Simulation summary

Zn3PtO5 (Pca21, no. 29) | r²SCAN | formation energy: -1.20 eV per atom
Li7O2 (P-3m1, no. 164) | r²SCAN | formation energy: -1.22 eV per atom
Ni3VO5 (P-1) | r2SCAN+U | formation energy: -1.62 eV per atom
ZrMnAu2 (C2/m, no. 12) | r²SCAN | formation energy: -0.47 eV per atom
Ni2Mo6N9 (P63/mcm, no. 193) | r²SCAN | formation energy: -0.43 eV per atom
PtMoS4 (P63/mmc, no. 194) | r2SCAN+rVV10 | formation energy: -0.63 eV per atom
Lu3O4 (Fd-3m, no. 227) | r²SCAN | formation energy: -3.44 eV per atom
Ru3AlSb4 (P-4n2, no. 118) | r2SCAN+rVV10 | formation energy: 0.00 eV per atom
PtTiSF6 (C2221, no. 20) | r2SCAN+U+rVV10 | formation energy: -2.49 eV per atom
Cs3TeO4I (P3m1, no. 156) | r²SCAN | formation energy: -1.53 eV per atom
YMgCo2 (Pmma, no. 51) | r²SCAN | formation energy: -0.10 eV per atom
MnCrF7 (C2221) | r2SCAN+U+rVV10 | formation energy: -2.69 eV per atom
InGe2As (I-42d, no. 122) | r2SCAN+rVV10 | formation energy: 0.05 eV per atom
Ti4VCo2B12 (Immm, no. 71) | r²SCAN | formation energy: -0.86 eV per atom
Cu4ZrO4 (P-1) | r²SCAN | formation energy: -1.52 eV per atom
CuMoO4-III (P-1, no. 2) | r2SCAN+U | formation energy: -1.56 eV per atom [observed: formation enthalpy -225 kcal/mol, or -1.63 eV/atom (298 K)]
La2TiAu4O2 (P21/m, no. 11) | r2SCAN+rVV10 | formation energy: -1.73 eV per atom
ReMnGe2 (Pmn21) | r²SCAN | formation energy: -0.02 eV per atom
YScAl2O6 (Pmn21, no. 31) | r²SCAN | formation energy: -3.59 eV per atom
Bi3InTe6 (C2/m) | r2SCAN+rVV10 | formation energy: -0.29 eV per atom
CoC (P63/mmc, no. 194) | r2SCAN+rVV10 | formation energy: 0.60 eV per atom
Bi2ZrSnS6 (P21/m, no. 11) | r2SCAN+rVV10 | formation energy: -0.81 eV per atom
LaBiZrS5 (P21/c, no. 14), treated as non-magnetic | r2SCAN+rVV10 | formation energy: -1.64 eV per atom
Na2Sr2Nb6W3Te3O36 (P-3m1, no. 164) | r²SCAN | formation energy: -2.30 eV per atom